{"compound": "hydroxylated wurtzite ZnO(0001) surface with 5.6 OH per nm² in bridge sites", "system": "surface Zn atom (bonded to 3 O, and to O of the adsorbate; 1.4 Å below the adsorbate-free surface's top heavy atom) beside the adsorbed product of the step OH* + EtOH → OEt* + H2O, coverage 0.92 per nm²", "method": "r2SCAN ΔSCF on r2SCAN+rVV10 geometries", "remark": "the slab has an unscreened polarization field; the product may have lower forms", "ΔBE_final(Zn 2p3/2) vs. substrate peak [eV]": 0.09}